DFT results

Calculations on a single interstitial La atom in a-Ru₄₆W₂₈N₂₆ (atom relaxed after insertion at the largest voids, unweighted mean over sites) with r2SCAN (remark: a learned potential made the glass) yield a Bader partial charge of lanthanum at the transition state of the lowest-activation-energy hop of 1.56 e, a V_B(La) at the TS of the lowest-E_a hop of 18.6 Å3, a La magnetic moment at the saddle point of the easiest hop of 0 μ_B and a closest-atom distance from La at the transition state of the lowest-barrier diffusion hop of 2.42 Å.
With r2SCAN, we obtain for a single interstitial La atom in a-Na₂Si₂O₅ (net charge +1, mean of per-cell minimum-energy sites) (remark: a learned potential made the glass) a QTAIM charge of La of 2.21 e and a total magnetization of 0.0 μ_B.